Calculated properties

| compound | space group | theory | result |
|---|---|---|---|
| orthorhombic VRb2Br6 | Immm, no. 71 | r²SCAN+U+rVV10 | elastic constant C11 35.0 GPa; elastic constant C12 6.8 GPa; elastic constant C13 13.3 GPa; elastic constant C22 33.9 GPa; elastic constant C23 13.5 GPa; elastic constant C33 26.3 GPa |
| monoclinic Mg7Si8O24 | C2/m, no. 12 | DFT (r2SCAN) | elastic constant C44 75.3 GPa; elastic constant C55 27.3 GPa; elastic constant C66 43.3 GPa; elastic constant C15 -19.4 GPa; elastic constant C25 11.0 GPa; elastic constant C35 -8.0 GPa |
| monoclinic Sn5Zn2Hg3Cu10S20 | C2, no. 5 | DFT (r2SCAN) | elastic constant C44 40.1 GPa; elastic constant C55 23.6 GPa; elastic constant C66 37.7 GPa; elastic constant C15 -9.5 GPa; elastic constant C25 -0.5 GPa; elastic constant C35 9.6 GPa |
| tetragonal InY8S4 | I4/m, no. 87 | r²SCAN+rVV10 | elastic constant C16 11.3 GPa |
| ScPtGe | Pnma | DFT (r2SCAN) | elastic constant C44 70.4 GPa; elastic constant C55 56.1 GPa; elastic constant C66 34.7 GPa |
| hexagonal AuSrGe | P-6m2, no. 187 | DFT (r2SCAN) | elastic constant C11 124 GPa; elastic constant C12 51.9 GPa; elastic constant C13 45.3 GPa; elastic constant C33 52.0 GPa; elastic constant C44 27.4 GPa |
| orthorhombic PtPd2As | Cmcm, no. 63 | DFT (r2SCAN) | elastic constant C44 25.2 GPa; elastic constant C55 41.4 GPa; elastic constant C66 28.2 GPa |
| monoclinic CrGdOSe2 | C2/m, no. 12 | DFT (r2SCAN) | elastic constant C46 0.7 GPa |
| La12Y3In | P4/mmm | DFT (r2SCAN) | elastic constant C11 43.5 GPa; elastic constant C12 20.0 GPa; elastic constant C13 20.5 GPa; elastic constant C33 46.8 GPa; elastic constant C44 26.7 GPa; elastic constant C66 28.2 GPa |
| tetragonal Ni4Ca2GeP3 | P-4m2, no. 115 | DFT (r2SCAN) | elastic constant C11 196 GPa; elastic constant C12 67.5 GPa; elastic constant C13 98.6 GPa; elastic constant C33 199 GPa; elastic constant C44 71.1 GPa; elastic constant C66 47.3 GPa |
| C-type promethia | - | DFT (r2SCAN) | elastic constant C11 197 GPa; elastic constant C12 108 GPa; elastic constant C44 63.4 GPa |
| triclinic C12H10N2S2Sn | P-1, no. 2 | r²SCAN+rVV10 | elastic constant C24 1.9 GPa; elastic constant C25 1.2 GPa; elastic constant C26 0.7 GPa; elastic constant C34 1.2 GPa; elastic constant C35 0.3 GPa; elastic constant C36 0.0 GPa |
| rhombohedral Ga2Ni7Y3 | R-3m, no. 166 | DFT (r2SCAN) | elastic constant C11 216 GPa; elastic constant C12 89.1 GPa; elastic constant C13 87.4 GPa; elastic constant C33 245 GPa; elastic constant C44 58.8 GPa; elastic constant C14 12.0 GPa |
| KPbPS4 | Pnma | r²SCAN+rVV10 | elastic constant C44 4.4 GPa; elastic constant C55 1.5 GPa; elastic constant C66 13.6 GPa |
| orthorhombic AgCs2F4 | Cmce, no. 64 | DFT (r2SCAN) | elastic constant C11 63.1 GPa; elastic constant C12 20.7 GPa; elastic constant C13 20.7 GPa; elastic constant C22 44.9 GPa; elastic constant C23 21.9 GPa; elastic constant C33 44.9 GPa |
| monoclinic PtBiF7 | P21/c, no. 14 | DFT (r2SCAN) | elastic constant C44 43.0 GPa; elastic constant C55 40.6 GPa; elastic constant C66 27.8 GPa; elastic constant C15 18.6 GPa; elastic constant C25 -13.4 GPa; elastic constant C35 -1.6 GPa |
| monoclinic La2NSeF | C2/m, no. 12 | DFT (r2SCAN) | elastic constant C46 1.6 GPa |
| orthorhombic AlLiS3O6Cl4 | Pnma, no. 62 | r²SCAN+rVV10 | elastic constant C44 5.3 GPa; elastic constant C55 8.3 GPa; elastic constant C66 1.5 GPa |
| tetragonal Al4Rh5Zr | P4/mmm, no. 123 | DFT (r2SCAN) | elastic constant C11 353 GPa; elastic constant C12 121 GPa; elastic constant C13 136 GPa; elastic constant C33 365 GPa; elastic constant C44 98.8 GPa; elastic constant C66 97.1 GPa |
| Mg3MnN4 | Pmn21 | DFT (r2SCAN) | elastic constant C44 58.2 GPa; elastic constant C55 59.9 GPa; elastic constant C66 48.4 GPa |
| tetragonal SnBeAg2S4 | I-42m, no. 121 | DFT (r2SCAN) | elastic constant C11 79.9 GPa; elastic constant C12 59.3 GPa; elastic constant C13 55.2 GPa; elastic constant C33 102 GPa; elastic constant C44 25.8 GPa; elastic constant C66 38.9 GPa |
| monoclinic Y4CS | P2/m, no. 10 | DFT (r2SCAN) | elastic constant C46 -12.9 GPa |
| Mn2FeNbO6 | R3 | r²SCAN+U | elastic constant C11 293 GPa; elastic constant C12 146 GPa; elastic constant C13 108 GPa; elastic constant C33 221 GPa; elastic constant C44 58.4 GPa; elastic constant C14 13.0 GPa |
| Nb2V5W4 | P-1 | DFT (r2SCAN) | elastic constant C24 1.1 GPa; elastic constant C25 14.9 GPa; elastic constant C26 10.9 GPa; elastic constant C34 -1.6 GPa; elastic constant C35 -18.0 GPa; elastic constant C36 -14.1 GPa |
| AgSnO(AsO4) | C2/c | DFT (r2SCAN) | elastic constant C11 117 GPa; elastic constant C12 76.4 GPa; elastic constant C13 58.7 GPa; elastic constant C22 228 GPa; elastic constant C23 84.1 GPa; elastic constant C33 182 GPa |
| LaFe2GeSi | I4mm | DFT (r2SCAN) | elastic constant C11 173 GPa; elastic constant C12 76.7 GPa; elastic constant C13 68.9 GPa; elastic constant C33 170 GPa; elastic constant C44 57.9 GPa; elastic constant C66 80.6 GPa |
| monoclinic C14H9CuNO5 | P21, no. 4 | r²SCAN+rVV10 | elastic constant C44 11.6 GPa; elastic constant C55 8.4 GPa; elastic constant C66 14.5 GPa; elastic constant C15 -3.7 GPa; elastic constant C25 1.0 GPa; elastic constant C35 5.4 GPa |
| orthorhombic FeMnB2 | Pmn21, no. 31 | DFT (r2SCAN) | elastic constant C44 171 GPa; elastic constant C55 207 GPa; elastic constant C66 205 GPa |
| monoclinic Ga2SrGe2O8 | P21/c, no. 14 | DFT (r2SCAN) | elastic constant C46 -2.6 GPa |
| monoclinic RhCoS4 | P21/c, no. 14 | DFT (r2SCAN) | elastic constant C44 70.1 GPa; elastic constant C55 71.7 GPa; elastic constant C66 72.2 GPa; elastic constant C15 -8.7 GPa; elastic constant C25 -1.5 GPa; elastic constant C35 4.2 GPa |
| monoclinic Ni2Zr2P3 | C2/m, no. 12 | DFT (r2SCAN) | elastic constant C44 112 GPa; elastic constant C55 98.9 GPa; elastic constant C66 74.4 GPa; elastic constant C15 -18.5 GPa; elastic constant C25 7.5 GPa; elastic constant C35 -38.1 GPa |
| hexagonal SnZr6O2F22 | P63mc, no. 186 | DFT (r2SCAN) | elastic constant C11 194 GPa; elastic constant C12 120 GPa; elastic constant C13 42.6 GPa; elastic constant C33 266 GPa; elastic constant C44 42.8 GPa |